Computed values

GaAlAs₂ (space group P-4m2) with 12.5% of the Al atoms replaced by Be (1.4×10²¹ cm⁻³), ordered alloy host at its undoped r2SCAN lattice constants, with a periodic neutral impurity array | DFT-r2SCAN (remark: not checked against measurements) | SOC-induced change in E_VBM − EF (undoped host, rigid-band approximation, same hole concentration) 0.094 eV
bulk ZnSe (F-43m) in which I substitutes for 6.25% of the Se (N_I = 1.4×10²¹ cm⁻³), neutral dopants in a periodic supercell, undoped r2SCAN lattice parameters | DFT-r2SCAN (remark: not checked against measurements) | Δ_SOC(EF − EC) for the undoped host with rigid bands at the same electron concentration n 0.000 eV
bulk BAs (F-43m) in which Si substitutes for 3.12% of the B (N_Si = 1.1×10²¹ cm⁻³), neutral dopants in a periodic supercell, undoped r2SCAN lattice parameters | DFT-r2SCAN (remark: not checked against measurements) | Δ_SOC(EF − EC) for the undoped host with rigid bands at the same electron concentration n 0.000 eV
P-4m2 InAlP₂ doped with 3.4×10^20 cm^-3 Se on P sites (1.56% substitution), ordered alloy host at its undoped r2SCAN lattice constants, with a periodic neutral impurity array | DFT-r2SCAN (remark: not checked against measurements) | Δ_SOC(EF − EC) for the undoped host with rigid bands at the same electron concentration n 0.023 eV
Zn₂SnO₄ (P₄₁₂₂) with H at 1.5×10²¹ cm⁻³ on 3.12% of O sites, periodic array of neutral dopants, site beside 3 Zn and 1 Sn, at the undoped r2SCAN lattice, site symmetry 1 | DFT-r2SCAN (remark: not checked against measurements) | Δ_SOC(EF − EC) for the undoped host with rigid bands at the same electron concentration n 0.000 eV
bulk AlP (F-43m) in which Se substitutes for 6.25% of the P (N_Se = 1.5×10²¹ cm⁻³), neutral dopants in a periodic supercell, undoped r2SCAN lattice parameters | DFT-r2SCAN (remark: not checked against measurements) | Δ_SOC(EF − EC) for the undoped host with rigid bands at the same electron concentration n 0.000 eV
InN:C (P6₃mc) with [C] = 8.9×10²⁰ cm⁻³ (2.78% of In sites), periodic array of neutral dopants, at the undoped r2SCAN lattice, site symmetry m | DFT-r2SCAN (remark: not checked against measurements) | Δ_SOC(EF − EC) for the undoped host with rigid bands at the same electron concentration n -0.002 eV